Relaxed structures from a DFT study of these cases:
- a Ge dangling bond (backed by three Ge) with added H near the interface of GeO2 on Ge(110)
- a Ge dangling bond (backed by three Ge) near the interface of GeO2 on Ge(110)

They can include metastable forms and reference structures, such as a clean host or a free molecule. Learned potentials proposed many of the starting structures, and made any amorphous part.

A periodic cell (Ge127H5O71, charge +1), relaxed in r2SCAN:
203
Lattice="11.3532 0 0 0 12.0419 0 -0.2367 0.3268 27.2834" pbc="T T T"
Ge 2.772 2.115 0.67
Ge 8.46 6.13 0.698
Ge 2.612 6.177 0.734
Ge 1.337 0.141 0.83
Ge 7.249 3.987 0.845
Ge 2.65 10.084 0.77
Ge 8.395 10.129 0.754
Ge 7.08 0.131 0.881
Ge 8.648 1.96 0.92
Ge 1.321 4.081 0.86
Ge 1.181 8.146 1.004
Ge 7.058 8.12 1.001
Ge 4.25 2.123 2.678
Ge 4.243 6.108 2.658
Ge 5.58 0.072 2.796
Ge 5.715 4.1 2.787
Ge 9.868 6.11 2.783
Ge 4.164 10.102 2.776
Ge 9.811 10.148 2.795
Ge -0.01 0.048 2.885
Ge 9.993 2.087 2.921
Ge -0.021 4.128 2.905
Ge 5.631 8.121 2.959
Ge 11.218 8.146 3.005
Ge 2.819 2.099 4.727
Ge 2.828 6.105 4.712
Ge 7.006 0.089 4.803
Ge 8.456 2.083 4.829
Ge 7.047 4.1 4.845
Ge 8.46 6.102 4.82
Ge 2.814 10.105 4.829
Ge 8.437 10.147 4.823
Ge 1.418 0.068 4.86
Ge 1.413 4.109 4.864
Ge 1.391 8.107 4.895
Ge 7.051 8.114 4.943
Ge 4.261 6.112 6.724
Ge -0.027 0.085 6.849
Ge 5.636 0.094 6.828
Ge 4.205 2.089 6.778
Ge 9.883 2.075 6.827
Ge 5.64 4.083 6.848
Ge 11.292 4.088 6.832
Ge 9.884 6.101 6.84
Ge 4.231 10.117 6.835
Ge 9.875 10.137 6.815
Ge 11.279 8.123 6.852
Ge 5.652 8.123 6.951
Ge 2.57 6.109 8.493
Ge 2.797 2.08 8.8
Ge 8.502 2.091 8.849
Ge 7.084 4.101 8.844
Ge 2.808 10.116 8.833
Ge 7.079 12.128 8.812
Ge 1.32 4.048 8.86
Ge 8.509 6.103 8.893
Ge 1.311 8.162 8.861
Ge 8.492 10.113 8.852
Ge 1.371 12.117 8.871
Ge 7.084 8.093 8.956
H 3.544 6.192 9.845
Ge 4.21 2.07 10.81
Ge 4.241 10.101 10.826
Ge 5.648 12.114 10.787
Ge 9.927 2.115 10.856
Ge 5.699 4.02 10.858
Ge -0.031 4.131 10.914
Ge -0.015 8.101 10.924
Ge 9.911 10.095 10.859
Ge -0.035 12.116 10.891
Ge 9.867 6.114 10.961
Ge 5.734 8.166 11.03
Ge 4.464 6.084 11.224
Ge 7.167 12.122 12.701
Ge 2.805 2.051 12.817
Ge 8.498 2.106 12.834
Ge 1.375 4.049 12.929
Ge 6.989 4.074 12.931
Ge 1.48 8.15 12.89
Ge 2.949 10.139 12.874
Ge 8.531 10.09 12.879
Ge 1.432 12.065 12.86
Ge 2.787 6.084 13.002
Ge 8.404 6.102 12.992
Ge 7.042 8.155 13.148
Ge 5.891 0.253 14.72
Ge 9.881 1.936 14.837
Ge 4.211 2.015 14.815
Ge -0.007 8.066 14.834
Ge -0.03 12.007 14.825
Ge 11.209 3.999 14.893
Ge 5.475 4.116 14.922
Ge 9.929 6.08 14.93
Ge 9.924 10.038 14.87
Ge 4.404 10.36 14.889
Ge 4.168 6.213 15.043
Ge 5.538 8.233 15.24
O 3.111 10.678 16.049
O 7.05 0.364 16.104
O 3.093 1.614 16.146
O 6.796 3.937 16.103
H 9.017 10.013 16.101
O 0.874 4.062 16.354
O 3.049 6.19 16.42
O 0.859 8.127 16.387
O 0.783 11.943 16.403
O 9.094 6.382 16.484
Ge 8.485 1.236 16.705
Ge 2.48 12.135 16.771
O 6.131 8.095 16.924
H 6.35 11.4 17.221
Ge 2.054 7.301 17.331
O 5.616 10.828 17.53
O 11.146 1.926 17.761
Ge 6.938 3.704 17.833
O 9.245 12.061 17.762
Ge 0.266 3.581 17.925
O 8.033 2.369 17.969
Ge 9.161 5.839 18.147
O 2.951 8.575 18.099
Ge 6.109 9.312 18.221
O 10.267 4.54 18.436
O 7.579 5.167 18.524
O 2.779 12.225 18.474
O 5.436 3.211 18.574
O 1.299 6.339 18.573
Ge 10.444 0.721 18.834
O 7.737 9.306 18.86
O 1.559 3.601 19.077
O 9.508 7.144 19.262
O 0.169 11.514 19.398
O 3.841 5.3 19.452
Ge 2.102 5.166 19.612
O 5.102 9.102 19.63
Ge 3.389 8.89 19.766
Ge 1.847 11.705 19.858
Ge 4.807 3.959 20.024
Ge 8.286 8.137 20.035
O 9.921 1.664 20.192
O 6.938 7.106 20.435
O 2.464 10.194 20.453
O 3.158 7.6 20.902
O 3.678 3.078 20.997
O 6.188 4.364 21.001
O 1.954 0.845 21.13
O 1.516 5.402 21.231
O 7.544 0.701 21.307
O 8.794 8.967 21.492
O 4.692 0.5 21.627
Ge 6.693 5.897 21.642
Ge 9.011 1.58 21.657
Ge 3.354 1.594 21.845
Ge 1.98 6.907 21.972
O 8.668 3.214 22.09
O 0.555 7.895 22.16
O 6.288 10.385 22.204
Ge 6.247 12.138 22.305
O 5.34 6.497 22.585
O 8.09 5.737 22.692
Ge 7.719 9.537 22.774
O 10.022 0.983 22.944
O 0.003 10.529 22.978
O 2.88 1.89 23.499
Ge 8.628 4.257 23.47
O 2.687 6.476 23.511
Ge 0.238 8.91 23.538
O 8.542 10.756 23.687
Ge 10.109 11.495 23.739
O 7.218 8.269 23.843
O 6.402 0.772 23.915
Ge 5.738 7.366 24.034
O 10.208 4.524 24.169
O 4.571 3.901 24.334
O 10.135 8.375 24.392
O 4.436 8.429 24.555
O 7.452 3.761 24.674
O 1.563 8.751 24.702
Ge 3.07 3.095 24.752
O 1.765 4.27 24.826
Ge 2.04 7.066 25.007
H 3.992 12.28 24.96
O 0.211 2.144 25.155
Ge 0.078 3.9 25.245
Ge 5.946 4.469 25.238
O 6.099 6.205 25.279
Ge 5.46 12.205 25.279
O 10.513 11.628 25.424
O 0.448 6.386 25.476
O 5.995 10.541 25.586
Ge 10.437 7.456 25.854
Ge 4.758 9.377 26.001
Ge 10.865 1.046 26.34
O 3.249 2.302 26.311
O 9.067 6.537 26.392
O 3.09 6.762 26.367
O 3.373 10.291 26.548
O 5.926 1.011 26.731
O 9.334 1.835 26.741
H 9.044 10.418 26.802
O 5.722 4.065 26.916
O 11.102 4.237 26.949
O 10.911 8.543 27.143
O 5.385 8.315 27.217

A periodic cell (Ge127H5O71, charge +1), relaxed in r2SCAN:
203
Lattice="11.3532 0 0 0 12.0419 0 -0.2367 0.3268 27.2834" pbc="T T T"
Ge 2.777 2.111 0.673
Ge 8.46 6.13 0.7
Ge 1.336 0.142 0.829
Ge 2.622 6.174 0.751
Ge 2.651 10.082 0.764
Ge 8.395 10.125 0.762
Ge 7.082 0.133 0.885
Ge 8.645 1.968 0.922
Ge 7.242 3.991 0.852
Ge 1.329 4.08 0.866
Ge 1.183 8.142 1.016
Ge 7.051 8.119 0.999
Ge 4.247 2.125 2.689
Ge 4.237 6.108 2.706
Ge 5.58 0.071 2.801
Ge 5.72 4.094 2.804
Ge 9.881 6.106 2.776
Ge 4.166 10.099 2.768
Ge 9.815 10.151 2.8
Ge -0.02 0.058 2.877
Ge 9.991 2.103 2.922
Ge -0.007 4.13 2.912
Ge 5.638 8.113 2.963
Ge 11.225 8.145 3.024
Ge 2.817 2.106 4.74
Ge 1.405 0.082 4.849
Ge 7.016 0.092 4.803
Ge 8.478 2.076 4.847
Ge 2.841 6.105 4.781
Ge 8.48 6.08 4.809
Ge 2.798 10.114 4.806
Ge 8.447 10.139 4.829
Ge 1.408 4.122 4.883
Ge 7.044 4.103 4.868
Ge 1.389 8.105 4.924
Ge 7.079 8.099 4.929
Ge 5.638 0.131 6.821
Ge 4.203 2.125 6.79
Ge 4.215 6.152 6.836
Ge 9.868 10.12 6.831
Ge 4.27 10.154 6.751
Ge 9.9 2.091 6.862
Ge -0.033 4.091 6.876
Ge 5.632 4.122 6.867
Ge 9.862 6.099 6.857
Ge 5.671 8.129 6.907
Ge 11.276 8.098 6.883
Ge -0.009 12.087 6.859
Ge 2.79 2.045 8.811
Ge 2.772 6.086 8.849
Ge 7.059 12.129 8.821
Ge 8.488 2.083 8.857
Ge 1.359 4.083 8.885
Ge 7.056 4.111 8.867
Ge 8.469 6.113 8.902
Ge 1.251 8.033 8.913
H 4.033 8.357 8.873
Ge 3.091 9.655 8.861
Ge 8.475 10.107 8.864
Ge 1.381 12.09 8.874
Ge 7.02 8.129 8.973
Ge 4.208 2.124 10.811
Ge 9.92 2.115 10.845
Ge 5.621 4.126 10.845
Ge 5.644 12.167 10.812
Ge -0.036 4.114 10.905
Ge 4.197 6.145 10.875
Ge 9.87 10.095 10.881
Ge 4.268 10.163 10.949
Ge -0.023 12.073 10.897
Ge 9.828 6.11 10.975
Ge -0.063 8.097 10.962
Ge 5.654 8.129 11.056
Ge 7.155 12.135 12.719
Ge 2.781 2.076 12.805
Ge 8.482 2.116 12.827
Ge 1.355 4.085 12.93
Ge 6.941 4.093 12.902
Ge 2.798 6.097 12.893
Ge 1.457 8.146 12.908
Ge 8.481 10.074 12.891
Ge 2.907 10.155 12.936
Ge 1.408 12.093 12.885
Ge 8.386 6.083 13.013
Ge 7.002 8.125 13.136
Ge 5.861 0.267 14.728
Ge 4.178 2.032 14.807
Ge 9.856 1.964 14.84
Ge -0.072 12.021 14.831
Ge 11.202 4.013 14.901
Ge 5.451 4.128 14.909
Ge 9.915 6.088 14.947
Ge -0.026 8.078 14.853
Ge 9.891 10.043 14.871
Ge 4.383 10.366 14.935
Ge 4.132 6.226 14.968
Ge 5.524 8.221 15.24
O 7.014 0.402 16.114
O 3.053 1.625 16.131
O 6.762 3.97 16.104
H 8.996 10.023 16.111
O 3.12 10.682 16.127
O 2.969 6.185 16.314
O 0.86 4.059 16.366
O 0.82 8.149 16.419
O 0.76 11.93 16.399
O 9.081 6.385 16.501
Ge 8.461 1.256 16.705
Ge 2.45 12.153 16.779
O 6.109 8.07 16.925
H 6.362 11.389 17.217
Ge 2.037 7.283 17.302
O 5.63 10.805 17.504
O 11.129 1.921 17.759
Ge 6.913 3.72 17.829
O 9.212 12.074 17.763
Ge 0.246 3.577 17.933
O 8.022 2.397 17.964
O 2.998 8.507 18.075
Ge 9.145 5.835 18.161
Ge 6.105 9.293 18.215
O 10.246 4.532 18.447
O 2.732 0.24 18.484
O 7.557 5.176 18.535
O 5.42 3.208 18.574
O 1.291 6.321 18.553
Ge 10.418 0.725 18.835
O 7.733 9.286 18.856
O 1.534 3.593 19.092
O 9.5 7.129 19.286
O 0.137 11.517 19.406
O 3.824 5.291 19.45
Ge 2.085 5.161 19.61
O 5.095 9.12 19.628
Ge 3.385 8.873 19.744
Ge 1.819 11.703 19.856
Ge 4.789 3.949 20.026
Ge 8.276 8.129 20.045
O 9.902 1.677 20.19
O 2.429 10.17 20.399
O 6.922 7.109 20.452
O 3.162 7.603 20.906
O 3.659 3.062 20.994
O 6.168 4.357 21.006
O 1.941 0.811 21.156
O 1.506 5.41 21.23
O 7.541 0.687 21.308
O 8.785 8.968 21.497
O 4.686 0.493 21.632
Ge 6.679 5.887 21.648
Ge 9.002 1.576 21.66
Ge 3.341 1.58 21.848
Ge 1.982 6.909 21.974
O 8.646 3.201 22.11
O 0.558 7.898 22.168
O 6.28 10.38 22.218
Ge 6.241 12.133 22.308
O 5.33 6.485 22.597
O 8.078 5.728 22.697
Ge 7.714 9.533 22.782
O 10.024 0.974 22.937
O 0.006 10.526 22.991
O 2.875 1.887 23.504
Ge 8.62 4.253 23.483
O 2.684 6.473 23.515
Ge 0.239 8.906 23.549
O 8.541 10.749 23.697
Ge 10.106 11.492 23.743
O 7.214 8.263 23.85
O 6.403 0.774 23.916
Ge 5.733 7.362 24.039
O 10.202 4.525 24.175
O 4.571 3.896 24.339
O 10.136 8.372 24.402
O 4.431 8.429 24.554
O 7.452 3.764 24.697
O 1.559 8.743 24.718
Ge 3.068 3.091 24.754
O 1.767 4.27 24.832
Ge 2.04 7.057 25.015
H 3.994 12.288 24.965
O 0.206 2.15 25.154
Ge 0.078 3.906 25.251
Ge 5.939 4.469 25.25
O 6.09 6.206 25.29
Ge 5.463 12.209 25.281
O 10.508 11.633 25.428
O 0.446 6.375 25.48
O 5.994 10.543 25.587
Ge 10.437 7.447 25.86
Ge 4.754 9.381 25.997
Ge 10.864 1.052 26.34
O 3.248 2.297 26.313
O 9.062 6.53 26.392
O 3.088 6.761 26.378
O 3.368 10.296 26.539
O 5.934 1.013 26.733
O 9.333 1.839 26.748
H 9.043 10.422 26.808
O 5.71 4.068 26.928
O 11.108 4.233 26.958
O 5.379 8.32 27.214
O 10.909 8.524 27.159

A periodic cell (Ge127H5O71, charge +1), relaxed in r2SCAN:
203
Lattice="11.3532 0 0 0 12.0419 0 -0.2367 0.3268 27.2834" pbc="T T T"
Ge 2.767 2.11 0.675
Ge 8.458 6.129 0.707
Ge 2.612 6.174 0.75
Ge 1.329 0.138 0.834
Ge 2.645 10.082 0.78
Ge 8.393 10.125 0.769
Ge 7.078 0.128 0.891
Ge 8.643 1.962 0.93
Ge 7.241 3.987 0.853
Ge 1.321 4.079 0.867
Ge 1.179 8.14 1.019
Ge 7.053 8.117 1.01
Ge 4.244 2.118 2.684
Ge 4.233 6.106 2.694
Ge 5.58 0.071 2.808
Ge 5.705 4.096 2.793
Ge 9.868 6.108 2.791
Ge 4.16 10.099 2.787
Ge 9.81 10.145 2.811
Ge -0.016 0.05 2.891
Ge 9.996 2.095 2.926
Ge -0.015 4.132 2.915
Ge 5.626 8.117 2.968
Ge 11.219 8.145 3.025
Ge 2.818 2.105 4.736
Ge 7.031 0.101 4.802
Ge 8.469 2.099 4.839
Ge 2.837 6.096 4.77
Ge 8.441 6.091 4.814
Ge 2.799 10.11 4.836
Ge 8.442 10.141 4.842
Ge 1.414 0.077 4.863
Ge 1.409 4.111 4.881
Ge 7.029 4.094 4.85
Ge 1.398 8.093 4.917
Ge 7.045 8.111 4.95
Ge -0.04 0.084 6.843
Ge 5.663 0.135 6.821
Ge 4.2 2.108 6.788
Ge 9.888 2.087 6.846
Ge 4.225 6.115 6.815
Ge 9.845 6.061 6.84
Ge 11.242 8.074 6.839
Ge 4.293 10.137 6.785
Ge 9.876 10.123 6.844
Ge -0.038 4.093 6.865
Ge 5.637 4.104 6.861
Ge 5.657 8.103 6.963
Ge 2.792 2.122 8.816
Ge 3.029 10.454 8.843
Ge 7.078 12.138 8.824
Ge 1.327 0.16 8.878
Ge 8.497 2.099 8.86
Ge 1.347 4.098 8.892
Ge 7.057 4.091 8.867
Ge 2.836 6.04 8.85
Ge 8.482 6.092 8.904
Ge 1.115 7.755 8.913
H 2.041 9.128 8.88
Ge 8.474 10.112 8.863
Ge 7.07 8.095 8.969
Ge 4.209 2.099 10.818
Ge 5.667 12.159 10.816
Ge 9.906 2.114 10.87
Ge -0.041 4.116 10.925
Ge 5.628 4.098 10.853
Ge 4.21 6.096 10.894
Ge 4.301 10.127 10.89
Ge 9.882 10.099 10.865
Ge -0.054 12.114 10.916
Ge 9.814 6.074 10.994
Ge -0.093 8.076 11.004
Ge 5.656 8.089 10.993
Ge 7.17 12.138 12.728
Ge 2.786 2.065 12.813
Ge 8.471 2.136 12.845
Ge 1.361 4.069 12.939
Ge 6.926 4.082 12.922
Ge 2.8 6.082 12.907
Ge 1.47 8.13 12.915
Ge 2.919 10.142 12.884
Ge 8.484 10.072 12.874
Ge 1.42 12.076 12.873
Ge 8.352 6.09 13.017
Ge 6.977 8.136 13.112
Ge 5.864 0.258 14.729
Ge 4.18 2.018 14.816
Ge 9.862 1.95 14.841
Ge -0.067 12.007 14.82
Ge 11.197 4.006 14.902
Ge 5.438 4.118 14.925
Ge 9.905 6.08 14.937
Ge -0.033 8.072 14.851
Ge 9.887 10.034 14.861
Ge 4.383 10.357 14.9
Ge 4.134 6.216 14.983
Ge 5.509 8.222 15.23
O 7.021 0.377 16.115
O 3.046 1.612 16.132
O 6.763 3.95 16.104
H 8.987 10.019 16.097
O 3.088 10.676 16.058
O 2.963 6.197 16.322
O 0.85 4.068 16.37
O 0.801 8.142 16.421
O 0.747 11.925 16.398
O 9.085 6.378 16.498
Ge 8.464 1.241 16.706
Ge 2.442 12.134 16.765
O 6.115 8.076 16.909
H 6.336 11.39 17.217
Ge 2.026 7.291 17.308
O 5.604 10.805 17.508
O 11.134 1.919 17.764
Ge 6.917 3.709 17.831
O 9.219 12.064 17.766
Ge 0.244 3.577 17.938
O 8.022 2.382 17.966
O 2.97 8.531 18.078
Ge 9.145 5.832 18.159
Ge 6.097 9.292 18.206
O 10.245 4.53 18.458
O 7.557 5.169 18.53
O 2.746 12.235 18.468
O 5.422 3.203 18.579
O 1.29 6.325 18.561
Ge 10.424 0.718 18.836
O 7.724 9.288 18.849
O 1.538 3.595 19.09
O 9.495 7.133 19.278
O 3.826 5.291 19.448
O 0.145 11.511 19.404
Ge 2.087 5.162 19.612
O 5.092 9.098 19.62
Ge 3.379 8.873 19.747
Ge 1.827 11.697 19.853
Ge 4.791 3.952 20.027
Ge 8.27 8.131 20.037
O 9.905 1.665 20.193
O 6.921 7.105 20.445
O 2.441 10.174 20.421
O 3.153 7.597 20.901
O 3.661 3.07 20.999
O 6.17 4.359 21.008
O 1.945 0.823 21.137
O 1.506 5.405 21.232
O 7.536 0.695 21.315
O 8.778 8.97 21.49
O 4.685 0.497 21.633
Ge 6.679 5.89 21.648
Ge 9.002 1.577 21.661
Ge 3.34 1.585 21.847
Ge 1.976 6.907 21.977
O 8.658 3.208 22.101
O 0.552 7.896 22.171
O 6.275 10.382 22.215
Ge 6.237 12.135 22.312
O 5.329 6.49 22.595
O 8.078 5.731 22.697
Ge 7.708 9.533 22.777
O 10.017 0.977 22.945
O 0 10.527 22.99
O 2.869 1.885 23.503
Ge 8.62 4.255 23.478
O 2.68 6.476 23.517
Ge 0.236 8.908 23.55
O 8.535 10.75 23.691
Ge 10.1 11.492 23.744
O 7.211 8.265 23.847
O 6.395 0.769 23.923
Ge 5.731 7.362 24.041
O 10.199 4.524 24.179
O 4.564 3.895 24.341
O 10.133 8.376 24.406
O 4.43 8.426 24.565
O 7.446 3.758 24.684
O 1.559 8.749 24.717
Ge 3.063 3.089 24.755
O 1.759 4.266 24.832
Ge 2.038 7.063 25.017
H 3.987 12.278 24.973
O 0.202 2.144 25.161
Ge 5.938 4.465 25.246
Ge 0.072 3.9 25.253
O 6.092 6.202 25.287
Ge 5.456 12.202 25.288
O 10.499 11.628 25.431
O 0.445 6.383 25.486
O 5.991 10.538 25.596
Ge 10.435 7.453 25.866
Ge 4.753 9.373 26.01
Ge 10.856 1.045 26.345
O 3.242 2.296 26.315
O 9.063 6.535 26.401
O 3.086 6.762 26.38
O 3.37 10.288 26.56
O 5.925 1.007 26.741
O 9.327 1.836 26.751
H 9.047 10.417 26.819
O 5.715 4.062 26.924
O 11.101 4.235 26.958
O 5.382 8.311 27.225
O 10.907 8.534 27.162

A periodic cell (Ge127H5O71, net moment 1 μB), relaxed in r2SCAN:
203
Lattice="11.3532 0 0 0 12.0419 0 -0.2367 0.3268 27.2834" pbc="T T T"
Ge 2.766 2.113 0.678
Ge 8.465 6.125 0.716
Ge 1.339 0.132 0.838
Ge 2.614 6.172 0.754
Ge 2.655 10.076 0.784
Ge 8.398 10.121 0.77
Ge 7.082 0.126 0.894
Ge 8.652 1.955 0.931
Ge 7.247 3.982 0.858
Ge 1.317 4.079 0.87
Ge 1.182 8.141 1.02
Ge 7.057 8.113 1.017
Ge 4.24 2.127 2.686
Ge 4.234 6.103 2.701
Ge 5.569 0.08 2.8
Ge 5.715 4.096 2.799
Ge 9.873 6.108 2.799
Ge 4.164 10.1 2.792
Ge 9.811 10.145 2.812
Ge -0.002 0.041 2.895
Ge 10.007 2.08 2.926
Ge -0.014 4.127 2.922
Ge 5.627 8.113 2.971
Ge 11.226 8.143 3.028
Ge 2.822 2.098 4.745
Ge 6.993 0.107 4.803
Ge 8.479 2.077 4.834
Ge 7.076 4.084 4.836
Ge 2.844 6.093 4.783
Ge 8.465 6.103 4.834
Ge 2.813 10.104 4.845
Ge 8.406 10.164 4.819
Ge 1.417 0.068 4.876
Ge 1.417 4.108 4.884
Ge 1.403 8.099 4.925
Ge 7.045 8.115 4.95
Ge 5.627 0.092 6.833
Ge 4.207 2.096 6.797
Ge 9.902 2.096 6.844
Ge 5.689 4.06 6.835
Ge 4.303 6.06 6.783
Ge 11.235 8.149 6.838
Ge 4.231 10.101 6.847
Ge 9.844 10.154 6.803
Ge -0.036 0.087 6.862
Ge -0.028 4.11 6.869
Ge 9.884 6.1 6.862
Ge 5.653 8.101 6.96
Ge 2.782 2.1 8.812
Ge 3.009 5.858 8.838
H 2.085 7.191 8.844
Ge 2.805 10.193 8.846
Ge 7.07 12.129 8.818
Ge 1.365 0.113 8.876
Ge 8.502 2.089 8.854
Ge 1.365 4.08 8.885
Ge 7.081 4.087 8.864
Ge 8.492 6.101 8.903
Ge 1.006 8.592 8.908
Ge 8.483 10.116 8.861
Ge 7.073 8.099 8.966
Ge 4.214 2.088 10.803
Ge 4.244 10.091 10.826
Ge 5.63 12.12 10.792
Ge 9.919 2.124 10.861
Ge -0.031 4.134 10.91
Ge 5.672 4.059 10.868
Ge 4.276 6.049 10.913
Ge 9.843 10.13 10.906
Ge -0.055 12.119 10.891
Ge 9.852 6.112 10.969
Ge 5.649 8.09 10.989
Ge 11.256 8.151 10.998
Ge 7.127 12.152 12.717
Ge 2.791 2.062 12.801
Ge 8.479 2.12 12.835
Ge 1.369 4.069 12.925
Ge 6.966 4.076 12.926
Ge 2.806 6.086 12.887
Ge 1.475 8.141 12.9
Ge 2.925 10.145 12.859
Ge 8.436 10.098 12.898
Ge 1.418 12.075 12.854
Ge 8.373 6.105 12.993
Ge 6.969 8.138 13.107
Ge 5.848 0.275 14.727
Ge 9.877 1.936 14.824
Ge 4.171 2.034 14.816
Ge -0.027 8.069 14.836
Ge -0.056 11.994 14.808
Ge 11.198 4.005 14.884
Ge 5.444 4.13 14.906
Ge 9.908 6.081 14.923
Ge 9.881 10.031 14.854
Ge 4.373 10.369 14.871
Ge 4.134 6.228 14.97
Ge 5.506 8.239 15.216
O 7.024 0.373 16.105
O 3.028 1.628 16.131
O 6.757 3.965 16.105
H 9.024 10.011 16.121
O 3.113 10.683 16.074
O 2.972 6.196 16.323
O 0.845 4.074 16.361
O 0.796 8.141 16.419
O 0.751 11.91 16.395
O 9.092 6.361 16.496
Ge 8.47 1.236 16.686
Ge 2.444 12.14 16.758
O 6.124 8.121 16.898
H 6.343 11.416 17.219
Ge 2.027 7.293 17.296
O 5.618 10.862 17.582
O 11.149 1.915 17.762
Ge 6.922 3.705 17.823
O 9.22 12.064 17.76
O 8.03 2.381 17.947
Ge 0.252 3.576 17.927
O 2.967 8.534 18.073
Ge 9.154 5.821 18.155
Ge 6.103 9.32 18.207
O 10.261 4.529 18.474
O 7.569 5.157 18.538
O 2.74 12.249 18.465
O 5.434 3.193 18.584
O 1.299 6.332 18.56
Ge 10.425 0.717 18.826
O 7.729 9.29 18.857
O 1.553 3.596 19.075
O 9.497 7.126 19.276
O 3.837 5.289 19.45
O 0.143 11.51 19.407
Ge 2.096 5.163 19.602
O 5.095 9.088 19.616
Ge 3.382 8.872 19.739
Ge 1.827 11.698 19.845
Ge 4.798 3.945 20.026
Ge 8.271 8.123 20.033
O 9.904 1.663 20.185
O 6.922 7.098 20.444
O 2.445 10.175 20.413
O 3.154 7.6 20.9
O 3.667 3.061 20.996
O 6.171 4.352 21.015
O 1.947 0.816 21.138
O 1.516 5.401 21.224
O 7.538 0.688 21.309
O 8.782 8.956 21.491
O 4.686 0.487 21.631
Ge 6.682 5.885 21.648
Ge 9.005 1.57 21.653
Ge 3.343 1.578 21.845
Ge 1.979 6.903 21.971
O 8.659 3.201 22.096
O 0.551 7.887 22.165
O 6.281 10.374 22.209
Ge 6.241 12.127 22.308
O 5.332 6.488 22.593
O 8.082 5.724 22.694
Ge 7.714 9.526 22.775
O 10.022 0.97 22.934
O 0 10.519 22.981
O 2.875 1.881 23.5
Ge 8.622 4.246 23.475
O 2.682 6.473 23.512
Ge 0.235 8.9 23.544
O 8.539 10.748 23.684
Ge 10.106 11.488 23.741
O 7.215 8.259 23.845
O 6.397 0.765 23.916
Ge 5.734 7.356 24.041
O 10.202 4.511 24.171
O 4.566 3.892 24.339
O 10.133 8.371 24.401
O 4.434 8.421 24.561
O 7.446 3.747 24.676
O 1.563 8.746 24.704
Ge 3.064 3.085 24.755
O 1.759 4.261 24.819
Ge 2.038 7.06 25.014
H 3.993 12.28 24.971
O 0.206 2.138 25.161
Ge 5.942 4.457 25.247
Ge 0.074 3.893 25.252
O 6.099 6.193 25.281
Ge 5.462 12.199 25.287
O 10.509 11.625 25.423
O 0.443 6.38 25.469
O 5.993 10.533 25.581
Ge 10.436 7.45 25.865
Ge 4.76 9.368 26.009
Ge 10.864 1.038 26.35
O 3.243 2.296 26.314
O 9.063 6.535 26.4
O 3.084 6.758 26.376
O 3.377 10.283 26.556
O 5.939 1.005 26.732
O 9.332 1.828 26.746
H 9.031 10.409 26.805
O 5.723 4.055 26.923
O 11.1 4.238 26.952
O 10.919 8.537 27.148
O 5.399 8.301 27.211
